{"formula": "oxygen vacancy near the SiO2/Ge(001) interface", "case": "0.5 Å into the amorphous SiO2 from interface 1, total charge 0, reaction: Si-Ge + H2 → Si-H + H-Ge", "xc": "HISS", "remark": "one path at one site in one model; an end point may not be fully relaxed; may include a change elsewhere in the stack; more than one step, with one saddle converged; not checked against measurements", "relative energy of the transition state (zero: separated neutral site and H2 gas molecule) [eV]": 1.91}